* (2×1)-reconstructed Si(100) with OH/H-capped dimers (one of each per dimer, every OH on the same side of the row) after OH→Cl exchange of 1.7 per nm², 1.18 nm² surface cell: rev-vdW-DF2//r2SCAN+rVV10 (remark: r2SCAN+rVV10 missed its lab check on level shifts) surface-modification-induced change in vacuum level relative to the electrostatic potential at the slab center 0.60 eV
* otherwise bare amorphous Al2O3 slab carrying 0.9 adsorbed HCl per nm², 1.11 nm² surface cell: r2SCAN+rVV10 (remark: a rebuilt layer, which a real surface needn't reach; one patch of a glass that a learned potential made) surface-modification-induced change in vacuum level relative to the electrostatic potential at the slab center 0.29 eV